Calculated properties

crystal	space group	system	method	spacing of the Ge-Ge neighbours stretched most by the load at 12.5% strain in tension [Å]	spacing of the Ge-Ge neighbours stretched most by the load at 15% strain in tension [Å]	spacing of the Ge-Ge neighbours stretched most by the load at 17.5% strain in tension [Å]	spacing of the Ge-Ge neighbours stretched most by the load at 20% strain in tension [Å]
Ge	Fd-3m	periodically ordered alloy containing 1 Si_Ge per 16 Ge lattice sites, neutral Ge15Si cell of symmetry R3m, in tension along [111], other stresses relaxed	r²SCAN	2.722	2.792	2.875	2.960